First-principles data

amorphous Ga-Zn oxide (Ga:Zn = 2:1), O atom (bonded to 3 Ga; 3.09 Å from the defect) at an O vacancy holding one H (charge +1; as H on metal; the missing O was bonded to 3 Ga; nearest metals Ga at 1.8 Å, Ga at 1.9 Å, Ga at 2.9 Å, Ga at 3.5 Å and Zn at 3.5 Å) by DFT (r2SCAN) (remark: not checked against measurements; a learned potential made the glass; without the cell's charged background, about 0.2 eV higher per unit of positive charge; with the core hole its sign may differ) → initial-state O 1s core-level binding energy shift relative to the O average in the defect-free film 0.21 eV, O 1s BE shift (initial state only, same atom, defective minus pristine) 0.20 eV
a-InGaO (In:Ga = 2:1), O atom (bonded to 3 In and 1 Ga; to 2 In and 1 Ga without the defect; 3.42 Å from the defect) at an O vacancy holding one H (charge -1; as H on metal; the missing O was bonded to 3 In and 1 Ga; nearest metals In at 1.9 Å, Ga at 2.1 Å, In at 2.1 Å, In at 2.6 Å and In at 3.3 Å) by DFT (r2SCAN) (remark: not checked against measurements; a learned potential made the glass; the structure isn't a minimum in HSE06; it may ionize in a larger cell; metals trap two of the electrons, and in HSE06 such forms are almost never as stable as charge +1; without the cell's charged background, about 0.2 eV higher per unit of positive charge; with the core hole its sign may differ) → initial-state O 1s core-level binding energy shift relative to the O average in the defect-free film -0.25 eV, O 1s BE shift (initial state only, same atom, defective minus pristine) 0.12 eV
amorphous Ga2O3, O atom (neighbours Ga at 1.87 Å (which has 4 O), Ga at 1.90 Å (5 O), Ga at 1.96 Å (4 O); 2.37 Å from the defect) at interstitial H (charge -1; as H on metal; nearest metals Ga at 1.7 Å, Ga at 1.9 Å, Ga at 2.8 Å, Ga at 3.2 Å and Ga at 3.3 Å) by DFT (r2SCAN) (remark: not checked against measurements; a learned potential made the glass; usually not the lowest form at this charge; without the cell's charged background, about 0.2 eV higher per unit of positive charge; with the core hole its sign may differ) → initial-state O 1s core-level binding energy shift relative to the O average in the defect-free film -0.79 eV, O 1s BE shift (initial state only, same atom, defective minus pristine) -1.12 eV
amorphous indium gallium zinc oxide with an atomic ratio of In:Ga:Zn = 1:2:1, O atom (bonded to 2 In, 1 Ga and 1 Zn; 2.68 Å from the defect) at an O vacancy holding one H (charge +1; as H on metal; the missing O was bonded to 1 In and 2 Ga; nearest metals Ga at 1.8 Å, In at 2.3 Å, Zn at 2.8 Å, Zn at 2.8 Å and Zn at 3.1 Å) by DFT (r2SCAN) (remark: not checked against measurements; a learned potential made the glass; without the cell's charged background, about 0.2 eV higher per unit of positive charge; with the core hole its sign may differ) → initial-state O 1s core-level binding energy shift relative to the O average in the defect-free film -0.14 eV, O 1s BE shift (initial state only, same atom, defective minus pristine) 0.11 eV
amorphous indium gallium zinc oxide with an atomic ratio of In:Ga:Zn = 2:3:1, O atom (bonded to 1 In and 2 Ga; 3.78 Å from the defect) at an O vacancy holding one H (charge +1; as H on metal; the missing O was bonded to 2 In and 2 Ga; nearest metals Ga at 1.9 Å, Ga at 2.4 Å, In at 2.4 Å, In at 2.8 Å and In at 3.4 Å) by DFT (r2SCAN) (remark: not checked against measurements; a learned potential made the glass; without the cell's charged background, about 0.2 eV higher per unit of positive charge; with the core hole its sign may differ) → initial-state O 1s core-level binding energy shift relative to the O average in the defect-free film -0.71 eV, O 1s BE shift (initial state only, same atom, defective minus pristine) -0.08 eV
amorphous indium gallium zinc oxide with an atomic ratio of In:Ga:Zn = 10:1:1, O atom (neighbours In at 2.13 Å (which has 4 O), In at 2.21 Å (5 O), In at 2.38 Å (6 O), In at 2.40 Å (5 O); 2.5 Å from the defect) at an O vacancy (charge +2; the missing O was bonded to 4 In; nearest metals In at 2.3 Å, In at 2.5 Å, In at 2.5 Å, In at 3.1 Å and In at 3.6 Å) by DFT (r2SCAN) (remark: not checked against measurements; a learned potential made the glass; without the cell's charged background, about 0.2 eV higher per unit of positive charge; with the core hole its sign may differ) → initial-state O 1s core-level binding energy shift relative to the O average in the defect-free film 0.71 eV, O 1s BE shift (initial state only, same atom, defective minus pristine) 0.68 eV
amorphous Ga-Zn oxide (Ga:Zn = 1:1), O atom (bonded to 2 Ga and 1 Zn; 3.67 Å from the defect) at interstitial H (charge -1; as a hydroxyl; nearest metals Zn at 2.3 Å, Zn at 2.5 Å, Zn at 2.6 Å, Zn at 2.6 Å and Ga at 2.8 Å) by DFT (r2SCAN) (remark: not checked against measurements; a learned potential made the glass; metals trap two of the electrons; without the cell's charged background, about 0.2 eV higher per unit of positive charge; with the core hole its sign may differ) → initial-state O 1s core-level binding energy shift relative to the O average in the defect-free film 0.32 eV, O 1s BE shift (initial state only, same atom, defective minus pristine) 0.03 eV
amorphous indium gallium zinc oxide with an atomic ratio of In:Ga:Zn = 5:1:3, O atom (bonded to 4 In; to 3 In and 1 Zn without the defect; 4.00 Å from the defect) at an O vacancy (charge +2; the missing O was bonded to 2 In and 2 Zn; nearest metals In at 2.1 Å, Zn at 2.4 Å, In at 2.6 Å, Zn at 2.8 Å and Zn at 2.8 Å) by DFT (r2SCAN) (remark: not checked against measurements; a learned potential made the glass; includes a lasting rearrangement of the glass; without the cell's charged background, about 0.2 eV higher per unit of positive charge; with the core hole its sign may differ) → initial-state O 1s core-level binding energy shift relative to the O average in the defect-free film 0.06 eV, O 1s BE shift (initial state only, same atom, defective minus pristine) 0.35 eV
amorphous Ga-Zn oxide (Ga:Zn = 1:2), O atom (bonded to 4 Zn; 3.22 Å from the defect) at an O vacancy holding one H (charge +1; as H on metal; the missing O was bonded to 1 Ga and 3 Zn; nearest metals Zn at 1.8 Å, Zn at 1.9 Å, Zn at 2.8 Å, Ga at 3.0 Å and Zn at 3.2 Å) by DFT (r2SCAN) (remark: not checked against measurements; a learned potential made the glass; includes a lasting rearrangement of the glass; without the cell's charged background, about 0.2 eV higher per unit of positive charge; with the core hole its sign may differ) → initial-state O 1s core-level binding energy shift relative to the O average in the defect-free film -0.14 eV, O 1s BE shift (initial state only, same atom, defective minus pristine) -0.01 eV
amorphous In-Zn oxide (In:Zn = 1:1), O atom (neighbours Zn at 1.96 Å (which has 4 O), In at 2.11 Å (5 O), In at 2.17 Å (4 O), In at 2.37 Å (6 O); 2.52 Å from the defect) at an O vacancy (charge +2; the missing O was bonded to 4 In; nearest metals In at 2.2 Å, In at 2.3 Å, In at 2.4 Å, In at 2.8 Å and Zn at 3.2 Å) by DFT (r2SCAN) (remark: not checked against measurements; a learned potential made the glass; without the cell's charged background, about 0.2 eV higher per unit of positive charge; with the core hole its sign may differ) → initial-state O 1s core-level binding energy shift relative to the O average in the defect-free film 1.08 eV, O 1s BE shift (initial state only, same atom, defective minus pristine) 0.60 eV
amorphous In-Ga-Zn oxide (In:Ga:Zn = 1:1:2), O atom (bonded to 2 Ga and 1 Zn; 3.56 Å from the defect) at an O vacancy with one H 4.8 Å away (charge -1; as H on metal; the missing O was bonded to 1 In and 2 Zn; the metals nearest to the vacant site are In at 1.4 Å, Zn at 2.0 Å, Zn at 2.5 Å, Zn at 3.1 Å and Zn at 3.3 Å) by DFT (r2SCAN) (remark: not checked against measurements; a learned potential made the glass; metals trap two of the electrons, and in HSE06 such forms are almost never as stable as charge +1; without the cell's charged background, about 0.2 eV higher per unit of positive charge; with the core hole its sign may differ) → initial-state O 1s core-level binding energy shift relative to the O average in the defect-free film 0.24 eV, O 1s BE shift (initial state only, same atom, defective minus pristine) 0.00 eV
amorphous indium gallium zinc oxide with an atomic ratio of In:Ga:Zn = 3:1:1, O atom (bonded to 3 In and 1 Zn; 2.87 Å from the defect) at interstitial H (charge +1; as a hydroxyl; nearest metals Zn at 2.3 Å, In at 2.6 Å, In at 2.6 Å, In at 2.6 Å and In at 3.0 Å) by DFT (r2SCAN) (remark: not checked against measurements; a learned potential made the glass; the structure isn't a minimum in HSE06; includes a lasting rearrangement of the glass; without the cell's charged background, about 0.2 eV higher per unit of positive charge; with the core hole its sign may differ) → initial-state O 1s core-level binding energy shift relative to the O average in the defect-free film 0.13 eV, O 1s BE shift (initial state only, same atom, defective minus pristine) -0.09 eV
amorphous indium gallium zinc oxide with an atomic ratio of In:Ga:Zn = 3:2:1, O atom (neighbours Ga at 1.85 Å (which has 5 O), In at 2.09 Å (5 O), In at 2.12 Å (4 O); 2.53 Å from the defect) at an O vacancy holding one H (charge +1; as H on metal; the missing O was bonded to 2 In, 1 Ga and 1 Zn; nearest metals In at 2.0 Å, In at 2.1 Å, Ga at 2.7 Å, Zn at 2.9 Å and Zn at 3.0 Å) by DFT (r2SCAN) (remark: not checked against measurements; a learned potential made the glass; without the cell's charged background, about 0.2 eV higher per unit of positive charge; with the core hole its sign may differ) → initial-state O 1s core-level binding energy shift relative to the O average in the defect-free film -0.19 eV, O 1s BE shift (initial state only, same atom, defective minus pristine) -0.49 eV
low-density non-crystalline InGaZnO₄ (mass density 4.75 g/cm³), O atom (bonded to 1 Ga and 2 Zn; 3.09 Å from the defect) at two interstitial H from a split H2 (charge 0; as one H on metal and a hydroxyl; the metals nearest to either H are Zn at 1.6 Å, Ga at 2.5 Å, Zn at 2.5 Å, Ga at 3.2 Å and In at 3.7 Å) by DFT (r2SCAN) (remark: not checked against measurements; a learned potential made the glass; with the core hole its sign may differ) → initial-state O 1s core-level binding energy shift relative to the O average in the defect-free film -0.55 eV, O 1s BE shift (initial state only, same atom, defective minus pristine) -0.48 eV
a-GaZnO (Ga:Zn = 5:1), O atom (bonded to 3 Ga; 3.20 Å from the defect) at an O vacancy (charge 0; the missing O was bonded to 2 Ga and 1 Zn; nearest metals Ga at 1.4 Å, Ga at 1.6 Å, Zn at 2.3 Å, Ga at 2.8 Å and Ga at 3.2 Å) by DFT (r2SCAN) (remark: not checked against measurements; a learned potential made the glass; with the core hole its sign may differ) → initial-state O 1s core-level binding energy shift relative to the O average in the defect-free film 0.04 eV, O 1s BE shift (initial state only, same atom, defective minus pristine) -0.26 eV
a-InGaO (In:Ga = 1:5), O atom (bonded to 3 Ga; 3.00 Å from the defect) at interstitial H (charge -1; as a hydroxyl; nearest metals Ga at 2.6 Å, In at 2.7 Å, Ga at 2.8 Å, Ga at 2.9 Å and Ga at 3.2 Å) by DFT (r2SCAN) (remark: not checked against measurements; a learned potential made the glass; metals trap two of the electrons, and in HSE06 such forms are almost never as stable as charge +1; includes a lasting rearrangement of the glass; without the cell's charged background, about 0.2 eV higher per unit of positive charge; with the core hole its sign may differ) → initial-state O 1s core-level binding energy shift relative to the O average in the defect-free film -0.03 eV, O 1s BE shift (initial state only, same atom, defective minus pristine) 0.24 eV
amorphous indium gallium zinc oxide with an atomic ratio of In:Ga:Zn = 1:3:6, O atom (bonded to 1 Ga and 2 Zn; to 1 In, 1 Ga and 2 Zn without the defect; 3.07 Å from the defect) at an O vacancy holding one H (charge +1; as H on metal; the missing O was bonded to 1 In, 1 Ga and 2 Zn; nearest metals Zn at 1.9 Å, Zn at 2.0 Å, Ga at 2.4 Å, In at 2.4 Å and Zn at 2.9 Å) by DFT (r2SCAN) (remark: not checked against measurements; a learned potential made the glass; without the cell's charged background, about 0.2 eV higher per unit of positive charge; with the core hole its sign may differ) → initial-state O 1s core-level binding energy shift relative to the O average in the defect-free film -0.23 eV, O 1s BE shift (initial state only, same atom, defective minus pristine) -0.08 eV
a-InZnO (In:Zn = 1:3), O atom (neighbours Zn at 1.92 Å (which has 4 O), Zn at 1.93 Å (4 O), In at 2.06 Å (5 O), Zn at 2.32 Å (4 O); 3.52 Å from the defect) at an O vacancy (charge +2; the missing O was bonded to 2 In and 1 Zn; nearest metals In at 2.4 Å, In at 2.4 Å, Zn at 2.7 Å, Zn at 3.0 Å and Zn at 3.4 Å) by DFT (r2SCAN) (remark: not checked against measurements; a learned potential made the glass; without the cell's charged background, about 0.2 eV higher per unit of positive charge; with the core hole its sign may differ) → initial-state O 1s core-level binding energy shift relative to the O average in the defect-free film -0.06 eV, O 1s BE shift (initial state only, same atom, defective minus pristine) -0.33 eV
a-InZnO (In:Zn = 2:1), O atom (bonded to 3 In and 1 Zn; 3.70 Å from the defect) at an O vacancy (charge +2; the missing O was bonded to 3 In and 1 Zn; nearest metals Zn at 2.0 Å, In at 2.4 Å, In at 2.5 Å, In at 2.6 Å and In at 3.3 Å) by DFT (r2SCAN) (remark: not checked against measurements; a learned potential made the glass; without the cell's charged background, about 0.2 eV higher per unit of positive charge; with the core hole its sign may differ) → initial-state O 1s core-level binding energy shift relative to the O average in the defect-free film 0.30 eV, O 1s BE shift (initial state only, same atom, defective minus pristine) 0.17 eV
amorphous In-Zn oxide (In:Zn = 1:2), O atom (bonded to 2 In and 2 Zn; 2.92 Å from the defect) at an O vacancy holding one H (charge +1; as H on metal; the missing O was bonded to 1 In and 3 Zn; nearest metals Zn at 1.7 Å, Zn at 2.0 Å, Zn at 2.3 Å, In at 2.8 Å and In at 3.1 Å) by DFT (r2SCAN) (remark: not checked against measurements; a learned potential made the glass; includes a lasting rearrangement of the glass; without the cell's charged background, about 0.2 eV higher per unit of positive charge; with the core hole its sign may differ) → initial-state O 1s core-level binding energy shift relative to the O average in the defect-free film 0.13 eV, O 1s BE shift (initial state only, same atom, defective minus pristine) -0.04 eV
a-InGaO (In:Ga = 3:1), O atom (neighbours Ga at 1.97 Å (which has 6 O), In at 2.10 Å (5 O), In at 2.19 Å (6 O), In at 2.29 Å (6 O)), quenched, defect-free, sample ID 7 by DFT (r2SCAN) (remark: not checked against measurements; a learned potential made the glass) → initial-state O 1s core-level binding energy shift relative to the O average in the defect-free film 0.22 eV
amorphous indium gallium zinc oxide with an atomic ratio of In:Ga:Zn = 1:4:1, O atom (bonded to 3 Ga; 3.55 Å from the defect) at an O vacancy (charge +2; the missing O was bonded to 2 Ga and 1 Zn; nearest metals Ga at 2.2 Å, Zn at 2.5 Å, Ga at 2.9 Å, Ga at 3.0 Å and Ga at 3.2 Å) by DFT (r2SCAN) (remark: not checked against measurements; a learned potential made the glass; includes a lasting rearrangement of the glass; without the cell's charged background, about 0.2 eV higher per unit of positive charge; with the core hole its sign may differ) → initial-state O 1s core-level binding energy shift relative to the O average in the defect-free film 0.81 eV, O 1s BE shift (initial state only, same atom, defective minus pristine) -0.09 eV
a-InZnO (In:Zn = 5:1), O atom (bonded to 3 In; to 4 In without the defect; 3.79 Å from the defect) at an O vacancy holding two H (charge 0; as two H on metals; the missing O was bonded to 3 In; nearest metals In at 2.0 Å, In at 2.1 Å, In at 2.2 Å, In at 3.3 Å and Zn at 3.3 Å) by DFT (r2SCAN) (remark: not checked against measurements; a learned potential made the glass; with the core hole its sign may differ) → initial-state O 1s core-level binding energy shift relative to the O average in the defect-free film 0.04 eV, O 1s BE shift (initial state only, same atom, defective minus pristine) -0.17 eV
a-InGaO (In:Ga = 1:2), O atom (bonded to 2 In and 1 Ga; 2.79 Å from the defect) at interstitial H (charge -1; as H on metal; nearest metals Ga at 1.6 Å, In at 1.9 Å, Ga at 2.9 Å, Ga at 3.3 Å and In at 3.6 Å) by DFT (r2SCAN) (remark: not checked against measurements; a learned potential made the glass; usually not the lowest form at this charge; without the cell's charged background, about 0.2 eV higher per unit of positive charge; with the core hole its sign may differ) → initial-state O 1s core-level binding energy shift relative to the O average in the defect-free film -0.06 eV, O 1s BE shift (initial state only, same atom, defective minus pristine) 0.00 eV